Crystal, System, Functional, Result
"third intermediate along the aqueous OH⁻ etching pathway of SiCN, modeled as Si-N bond cleavage in the SiF3-N(CH3)SiH3 cluster", "3 further explicit waters, etchant at 1 mol/L, associative path; at this point: adduct", B3LYP-D4/C-PCM, length of the Si–N bond to the leaving group 2.051 Å; length of the new Si-O bond 1.590 Å; angle between the newly bound group and the leaving group at the reaction center 89 °
the third intermediate in the aqueous cleavage of the Si-N bond of Si(OSiH3)(NH2)2-NHSiH3 (a cluster model of silicon oxynitride) by HF with H3PO4, "3 further explicit waters, etchant at 1 mol/L, its parts already together, associative path; at this point: adduct", B3LYP-D4/C-PCM, length of the Si–N bond to the leaving group 1.770 Å; length of the new Si-F bond 1.741 Å; angle between the newly bound group and the leaving group at the reaction center 176 °
the third intermediate in the aqueous cleavage of the Si-N bond of Si(OSi(OH)3)(OH)2-NHSiH3 (a cluster model of nitride with silica on it) by F⁻ with NH4⁺, "3 further explicit waters, etchant at 1 mol/L, its parts already together, associative path; at this point: adduct", B3LYP-D4/C-PCM, length of the Si–N bond to the leaving group 2.110 Å; length of the new Si-F bond 1.741 Å; angle between the newly bound group and the leaving group at the reaction center 174 °
first transition state in the aqueous cleavage of the Si-N bond of Si(NHSiH3)2(OH)-NHSiH3 (a cluster model of silicon nitride) by water (helped by acetic acid), "3 further explicit waters, etchant at 1 mol/L, associative path; at this point: Si-O forms and H transfer", B3LYP-D4/C-PCM, "length of the Si–N bond to the leaving group 1.909 Å; modulus of the imaginary frequency ω_i 90 cm^-1; d(Si–O) of the forming bond 2.261 Å; ∠(forming bond, bond to LG) 178 °"
second intermediate (Int2) for HF2⁻ attack on SiF3-N(CH3)2 (a cluster representing SiCN) leading to Si–N bond rupture in water, "3 further explicit waters, etchant at 1 mol/L, associative path; at this point: adduct", B3LYP-D4/C-PCM, length of the Si–N bond to the leaving group 1.929 Å
the first transition state in the aqueous cleavage of the Si-N bond of Si(NHSiH3)(OH)2-NHSiH3 (a cluster model of silicon nitride) by OH⁻ with N(CH3)4⁺, "3 further explicit waters, etchant at 1 mol/L, its parts already together, associative path; at this point: Si-O forms", B3LYP-D4/C-PCM, "length of the Si–N bond to the leaving group 1.717 Å; modulus of the imaginary frequency ω_i 126 cm^-1; d(Si–O) of the forming bond 2.571 Å; ∠(forming bond, bond to LG) 80 °"
the first intermediate in the aqueous cleavage of the Si-N bond of Si(NH2)2-NH in the ring Si(NH2)2NH(SiH2NH)3 (a cluster model of silicon nitride) by acid hydrolysis with H3O⁺, "3 further explicit waters, etchant at 1 mol/L, associative path; at this point: adduct", B3LYP-D4/C-PCM, length of the Si–N bond to the leaving group 1.732 Å; length of the new Si-O bond 1.894 Å; angle between the newly bound group and the leaving group at the reaction center 91 °
the gas-phase protolysis SiBr4 + (CH3)2NNH2 → SiBr3NHN(CH3)2 + HBr, -, ωB97X-D3(BJ), r_Si–N (new bond in product 1) 1.68 Å; Mayer bond order between the newly bonded Si and N atoms in the first product 1.33; charge on Si in the first product from Hirshfeld population analysis 0.32 e; length of the newly formed H–Br bond in the second product 1.42 Å; Mayer bond index for the H-Br bond formed in the second product 0.99
"intermediate in aqueous HF cleavage of the Si-N bond of Si(OH)3-NHSiH3, a Si3N4 cluster model", "1 further explicit water, etchant at 1 mol/L, associative path; at this point: adduct", B3LYP-D4/C-PCM, length of the Si–N bond to the leaving group 1.980 Å; length of the new Si-F bond 1.704 Å; angle between the newly bound group and the leaving group at the reaction center 179 °
sixth transition state in the aqueous cleavage of the Si-N bond of Si(NH2)F2-N(SiH3)2 (a cluster model of silicon nitride) by HO2⁻ (keeping its O-O bond), "3 further explicit waters, etchant at 1 mol/L, associative path; at this point: Si-N breaks", B3LYP-D4/C-PCM, length of the Si–N bond to the leaving group 2.343 Å; modulus of the imaginary frequency ω_i 90 cm^-1
intermediate in the aqueous cleavage of the Si-N bond of Si(CH3)3-NHSiH3 (a cluster model of SiCN) by two HF, "3 further explicit waters, etchant at 1 mol/L, its parts already together, associative path; at this point: adduct", B3LYP-D4/C-PCM, length of the Si–N bond to the leaving group 2.295 Å; length of the new Si-F bond 1.798 Å; angle between the newly bound group and the leaving group at the reaction center 176 °
first transition state in the aqueous cleavage of the Si-N bond of Si(OPO(OH)2)(OH)2-NHSiH3 (a cluster model of nitride in phosphoric acid) by HF with H3PO4, "3 further explicit waters, etchant at 1 mol/L, its parts already together, associative path; at this point: Si-O forms", B3LYP-D4/C-PCM, "length of the Si–N bond to the leaving group 1.844 Å; modulus of the imaginary frequency ω_i 83 cm^-1; d(Si–O) of the forming bond 2.525 Å; ∠(forming bond, bond to LG) 174 °"
the fourth transition state in the aqueous cleavage of the Si-N bond of SiF3-NHSiH3 (a cluster model of silicon nitride) by HF2⁻, "4 further explicit waters, etchant at 1 mol/L, associative path; at this point: Si-N breaks and H transfer", B3LYP-D4/C-PCM, length of the Si–N bond to the leaving group 3.200 Å; modulus of the imaginary frequency ω_i 70 cm^-1
INT2 of the aqueous F⁻ cleavage of the Si–N bond in the Si(NH2)3–NH2 silicon nitride model cluster, "2 further explicit waters, etchant at 1 mol/L, associative path; at this point: adduct", B3LYP-D4/C-PCM, length of the Si–N bond to the leaving group 1.993 Å; length of the new Si-F bond 1.735 Å; angle between the newly bound group and the leaving group at the reaction center 179 °
the first transition state in the aqueous cleavage of the Si-N bond of Si(NH2)2(OH)-NH2 (a cluster model of silicon nitride) by H2PO4⁻, "3 further explicit waters, etchant at 1 mol/L, associative path; at this point: Si-O forms", B3LYP-D4/C-PCM, "length of the Si–N bond to the leaving group 1.885 Å; modulus of the imaginary frequency ω_i 67 cm^-1; d(Si–O) of the forming bond 2.635 Å; ∠(forming bond, bond to LG) 170 °"
the second intermediate in the aqueous cleavage of the Si-N bond of Si(NH2)2(OH)-NH2 (a cluster model of silicon nitride) by two HF, "3 further explicit waters, etchant at 1 mol/L, its parts already together, associative path; at this point: adduct", B3LYP-D4/C-PCM, length of the Si–N bond to the leaving group 1.956 Å; length of the new Si-F bond 1.651 Å; angle between the newly bound group and the leaving group at the reaction center 87 °